Calculated properties

According to ωB97M-V//ωB97X-D3(BJ), the gas-phase dissociation GeMe(NH2)⁺ → Ge(NH2)⁺ + CH3 (remark: not checked against measurements) has a 0 K dissociation energy of 1.34 eV. At the ωB97M-V//ωB97X-D3(BJ) level, CrO2I2⁻(g) → CrOI2⁻(g) + O(g) (remark: not checked against measurements; unsure, as CCSD(T) disagrees; the double hybrid and the other functionals disagree) shows a 0 K dissociation energy of 4.46 eV.